- clean hexagonal 4H-SiC(11-20), surface C atom (bonded to 3 Si, and to C of the adsorbate; 0.1 Å above the adsorbate-free surface's top heavy atom) beside intact adsorbed aniline, surface coverage 0.93 nm⁻²: r2SCAN+rVV10 shortest bond length C-Si 1.89 Å, longest bond length C-Si 1.97 Å, bond length C-C (to the adsorbate) 1.64 Å